Calculated properties

Task: estimate the revPBE result for an atomically thin sheet of platinum diselenide (PtSe₂).
Answer: ionization potential 5.70 eV

Task: estimate the PBE result for D022 tantalum trialuminide (space group I4/mmm).
Answer: formation energy -0.32 eV per atom
When it is measured, the formation enthalpy is -26.1 kcal/mol, or -0.283 eV/atom (298 K).